Compound, Symmetry, System, Method, Remark, Lowest zone-centre optic mode frequency (negative when imaginary) [1/cm]
Ba2TiTaO6, No. 123, [100]–[001] shear strain: +3.38%, SevenNet-0 (machine-learned potential), -, 87.37
CdSnGa4O8, No. 216, -, GFN1-xTB (tight binding), -, 69.31
V3FeSi4, No. 146, -, MACE-MPA-0 (machine-learned potential), -, 121.2
GeSe2, I-42d, +4.5% uniaxial strain along [001], DFT-PBE, -, 45.46
CuZn3Sn2, Pmm2, -, SevenNet-0 (machine-learned potential), doubtful: it relaxed to a cell whose proportions differ from the given one's by over 8%, 18.32
CuZnAlSb2, No. 47, -, PBE+D3(BJ), -, -108.2
Mg3CdS4, Pm-3m, -, DFT-PBE, -, 72.54
In2AlN2Sb, No. 44, -, PET-MAD-S 1.6 (machine-learned potential), -, 56.39
GaAlNP, No. 160, -, PET-MAD-S 1.6 (machine-learned potential), -, 99.26
matlockite-type SrFCl, P4/nmm, -, DFT-PBEsol, -, 104.2
SrCaPbFeO6, No. 216, -, PET-OMat-S (machine-learned potential), -, -205.0
Hg2BiBr, P3m1, -, PET-OMAD-S (machine-learned potential), -, 32.88